Simulation summary

1. a-InGaZnO4 (cooling rate 3 K/ps), O atom (bonded to 1 In, 1 Ga and 2 Zn; 3.13 Å from the defect) at an O vacancy (charge 0; the missing O was bonded to 2 In and 1 Ga; nearest metals In at 1.4 Å, In at 2.3 Å, Ga at 2.4 Å, In at 3.1 Å and Zn at 3.2 Å): HSE06 on r²SCAN geometries (remark: such values missed their lab check; a learned potential made the glass) ¹⁷O quadrupolar coupling constant C_Q 4.85 MHz
2. a-In-Zn-O (cation ratio In:Zn = 2:1), O atom (of a hydroxyl; neighbours Zn at 1.98 Å (which has 4 O), In at 2.23 Å (6 O), In at 2.27 Å (6 O); H at 0.969 Å; 0.97 Å from the defect) at an O vacancy holding two H (charge +2; as one H on metal and a hydroxyl; the missing O was bonded to 3 In and 1 Zn; nearest metals In at 2.1 Å, In at 2.1 Å, In at 2.6 Å, Zn at 2.9 Å and In at 3.2 Å): r2SCAN (remark: such values missed their lab check; a learned potential made the glass) ¹⁷O quadrupolar coupling constant C_Q -5.87 MHz, asymmetry parameter of the nuclear quadrupole interaction 0.23
3. amorphous multicomponent oxide with In, Ga and Zn cations in a mole ratio of 1:4:1, O atom (bonded to 1 In, 2 Ga and 1 Zn; 2.59 Å from the defect) at an O vacancy (charge 0; the missing O was bonded to 1 In, 2 Ga and 1 Zn; nearest metals Ga at 1.5 Å, Zn at 1.7 Å, Ga at 2.3 Å, In at 2.3 Å and Ga at 3.5 Å): r2SCAN (remark: such values missed their lab check; a learned potential made the glass) ¹⁷O quadrupolar coupling constant C_Q 0.86 MHz, asymmetry parameter of the nuclear quadrupole interaction 0.72
4. amorphous Ga2O3, O atom (bonded to 3 Ga; 3.24 Å from the defect) at an O vacancy (charge 0; the missing O was bonded to 3 Ga; nearest metals Ga at 1.4 Å, Ga at 1.5 Å, Ga at 2.3 Å, Ga at 3.3 Å and Ga at 3.3 Å): HSE06 on r²SCAN geometries (remark: such values missed their lab check; a learned potential made the glass) ¹⁷O quadrupolar coupling constant C_Q 5.61 MHz
5. a-In-Ga-O (cation ratio In:Ga = 3:1), O atom (bonded to 3 In and 1 Ga at 1.94 to 2.26 Å), melt-quench model no. 8, without defects: HSE06 on r²SCAN geometries (remark: such values missed their lab check; a learned potential made the glass) ¹⁷O quadrupolar coupling constant C_Q 1.93 MHz
6. a-In-Ga-O (cation ratio In:Ga = 2:1), O atom (bonded to 2 In and 2 Ga; 3.44 Å from the defect) at an O vacancy holding one H (charge -1; as H on metal; the missing O was bonded to 3 In and 1 Ga; nearest metals In at 1.9 Å, Ga at 2.1 Å, In at 2.1 Å, In at 2.6 Å and In at 3.3 Å): HSE06 on r²SCAN geometries (remark: such values missed their lab check; a learned potential made the glass; the structure isn't a minimum in HSE06; it may ionize in a larger cell; metals trap two of the electrons, and in HSE06 such forms are almost never as stable as charge +1) ¹⁷O quadrupolar coupling constant C_Q 5.12 MHz
7. amorphous In-Ga-Zn oxide (In:Ga:Zn = 4:1:1), O atom (bonded to 3 In; to 3 In and 1 Zn without the defect; 2.28 Å from the defect) at an O vacancy (charge +2; the missing O was bonded to 3 In; nearest metals In at 2.3 Å, In at 2.4 Å, In at 2.8 Å, In at 3.6 Å and In at 3.6 Å): HSE06 on r²SCAN geometries (remark: such values missed their lab check; a learned potential made the glass; includes a lasting rearrangement of the glass) ¹⁷O quadrupolar coupling constant C_Q 4.79 MHz
8. amorphous Ga-Zn oxide (Ga:Zn = 5:1), O atom (bonded to 4 Ga; to 3 Ga without the defect; 3.62 Å from the defect) at an O vacancy with two H 2.7 and 4.2 Å away (charge +2; as one H on metal and a hydroxyl; the missing O was bonded to 3 Ga; the metals nearest to the vacant site are Ga at 2.0 Å, Ga at 2.1 Å, Ga at 2.4 Å, Ga at 2.8 Å and Ga at 3.4 Å): LAK on r²SCAN geometries (remark: such values missed their lab check; a learned potential made the glass) ¹⁷O quadrupolar coupling constant C_Q 2.19 MHz
9. a-In-Ga-O (cation ratio In:Ga = 1:5), O atom (bonded to 3 Ga; 2.33 Å from the defect) at an O vacancy (charge +2; the missing O was bonded to 3 Ga; nearest metals Ga at 1.8 Å, Ga at 2.3 Å, Ga at 2.4 Å, Ga at 2.5 Å and In at 3.5 Å): LAK on r²SCAN geometries (remark: such values missed their lab check; a learned potential made the glass) ¹⁷O quadrupolar coupling constant C_Q 5.08 MHz
10. a-In-Zn-O (cation ratio In:Zn = 1:2), O atom (bonded to 3 In and 1 Zn; 3.93 Å from the defect) at an O vacancy holding two H (charge +2; as one H on metal and a hydroxyl; the missing O was bonded to 1 In and 3 Zn; nearest metals Zn at 1.9 Å, Zn at 2.0 Å, In at 2.2 Å, Zn at 2.2 Å and Zn at 2.8 Å): LAK on r²SCAN geometries (remark: such values missed their lab check; a learned potential made the glass; the sign means little, as η is near 1) ¹⁷O quadrupolar coupling constant C_Q 2.51 MHz
11. amorphous multicomponent oxide with In, Ga and Zn cations in a mole ratio of 3:2:1, O atom (bonded to 1 In and 2 Ga; 3.25 Å from the defect) at an O vacancy (charge 0; the missing O was bonded to 1 In and 2 Ga; nearest metals Ga at 1.5 Å, In at 1.9 Å, Ga at 2.2 Å, Ga at 3.4 Å and Ga at 3.5 Å): HSE06 on r²SCAN geometries (remark: such values missed their lab check; a learned potential made the glass) ¹⁷O quadrupolar coupling constant C_Q 5.24 MHz
12. amorphous In-Ga oxide (In:Ga = 1:1), O atom (bonded to 3 In and 1 Ga; 3.43 Å from the defect) at interstitial H (charge +1; as a hydroxyl; nearest metals In at 2.7 Å, In at 2.7 Å, In at 2.8 Å, Ga at 3.0 Å and Ga at 3.4 Å): r2SCAN (remark: such values missed their lab check; a learned potential made the glass; the sign means little, as η is near 1) ¹⁷O quadrupolar coupling constant C_Q -2.69 MHz, asymmetry parameter of the nuclear quadrupole interaction 0.99